## rhombohedral MnTiO₃(011̄2)/rhombohedral CaCO₃(101̄1) junction, coincidence cell 2
r2SCAN+rVV10 results
work of separation: 0.969 J m-2
minimum interfacial distance: 1.97 Å
dipole potential step across the interface: -0.0999 eV

## F-43m GaN(110) on P63mc PbI2(0001) [4H polytype]
r2SCAN+rVV10 with HSE06 band edges results
hole barrier from the film into the substrate: 0.159 eV
electron barrier from the substrate into the film: 0.964 eV

## chalcopyrite CuInTe₂(110) on a trigonal SiO₂(011̄1) substrate
r2SCAN+rVV10 with HSE06 band edges results
hole barrier from the film into the substrate: 3.42 eV
electron barrier from the substrate into the film: -3.61 eV

## BaTi0.5Ge0.5O3/LaScO3 on YScO3(001)
a dielectric-dependent hybrid with spin–orbit coupling results
hole barrier from the first layer into the second layer: -0.0603 eV
computed band gap E_g of the first layer: 4.32 eV
computed band gap E_g of the second layer: 6.21 eV